With LAK on r²SCAN geometries, we obtain for Si3Ge (P-4m2) with B on 12.5% of the Ge sites (1.5×10²¹ cm⁻³) (ordered alloy, periodic array of neutral dopants, at the undoped r2SCAN lattice, no spin-orbit coupling) (remark: the same calculation in HSE06 missed its lab check) a rigid-band m*_opt of the dopant-free host at matched hole concentration of 0.389 m_0 and an unscreened plasma energy Ep for an equal density of holes in the frozen band structure of the undoped crystal of 2.31 eV.

Calculations on substitutional boron complexed with substitutional platinum in silicon (Si) (charge 0, spin 1/2, about C3v symmetry, nucleus: Si with 4 Si at 2.35 to 2.40 Å, 3.64 Å from the atom with the most spin, mean of 3 alike) with HSE06 yield a net unpaired spin inside the atomic Voronoi polyhedron of 0.042 electrons, a s contribution to the site's PAW-sphere spin magnetisation of 0.004 electrons, a p-orbital spin population in the atom's PAW sphere of 0.018 electrons and a d-projected spin magnetization within the atom's PAW sphere of 0.001 electrons.

With scalar-relativistic PBE0, we obtain for the isolated neutral K–Xe diatomic system (lowest electronic state found, classical scattering by the repulsive part of the potential, by centre-of-mass energy) (remark: not checked against measurements) an elastic momentum-transfer cross section Qm at 100 eV of 5.34 Å², an elastic momentum-transfer cross section Qm at 300 eV of 3.04 Å², an elastic momentum-transfer cross section Qm at 1000 eV of 1.47 Å² and an elastic momentum-transfer cross section Qm at 3000 eV of 0.717 Å².

Calculations on fluorine hopping between interstitial positions in dinickel silicide (Ni2Si) [Pnma] (in the slowest direction, along [100]) with RPBE + harmonic transition-state theory on rescaled r²SCAN geometries and vibrations (remark: not checked against measurements; most of the impurity would be trapped at vacancies, so a measured diffusivity would be lower) yield a log₁₀ D (D in m²/s) at 100 °C of -14.8, a log₁₀ D (D in m²/s) at 400 °C of -11.2, a log₁₀ D (D in m²/s) at 800 °C of -9.6, an effective activation energy of diffusivity, −kB d(ln D)/d(1/T), at 400 °C of 0.60 eV and a log₁₀ of the diffusivity prefactor in m²/s at 400 °C of -6.7.